{"compound": "Pb6ZnS2Se5", "space_group": "R3m", "method": "DFT (LDA)", "volume [Å³/atom]": 32}
{"compound": "Mn3FeNi2", "space_group": "P4/mmm", "system": "under biaxial strain of -3% in the (110) plane", "method": "DFT-PBEsol", "volume [Å³/atom]": 11}
{"compound": "Y2O2Te", "space_group": "I4/mmm", "system": "under 10 GPa", "method": "DFT-PBEsol", "volume [Å³/atom]": 17}
{"compound": "TaNbCr4", "space_group": "I-4m2", "method": "MS-PBEl", "volume [Å³/atom]": 14}
{"compound": "ZrTiGe2Sb2", "space_group": "P4mm", "method": "DFT-r2SCAN", "volume [Å³/atom]": 20}
{"compound": "Hf2SiB6", "space_group": "P6/mmm", "method": "DFT-PBEsol", "volume [Å³/atom]": 10}
{"compound": "Zn7Rh", "space_group": "Fm-3m", "method": "DFT-r2SCAN", "volume [Å³/atom]": 14}
{"compound": "Hf4NbWAl6", "space_group": "C2/m", "method": "PET-OMat-S (machine-learned potential)", "volume [Å³/atom]": 18}
{"compound": "Cd5Se4Te", "space_group": "R3m", "method": "DFT-HSE06", "volume [Å³/atom]": 30}
{"compound": "ZrOsIrAl", "space_group": "F-43m", "method": "PET-OMAD-S+D3(BJ) (machine-learned potential)", "volume [Å³/atom]": 15}
{"compound": "MgCdHg2Se4", "space_group": "Cm", "method": "MACE-MPA-0 (machine-learned potential)", "volume [Å³/atom]": 30}
{"compound": "VS2", "space_group": "P63mc", "method": "r2SCAN+rVV10", "volume [Å³/atom]": 18}
{"compound": "MgCd5", "space_group": "P-62m", "method": "DFT-r2SCAN", "volume [Å³/atom]": 21}
{"compound": "HgSnSe", "space_group": "P3m1", "method": "HISS", "volume [Å³/atom]": 29}
{"compound": "CaTe3", "space_group": "Aea2", "method": "DFT (LDA)", "volume [Å³/atom]": 31}
{"compound": "CaSbO2Cl", "space_group": "P21/m", "method": "DFT-PBEsol", "volume [Å³/atom]": 19}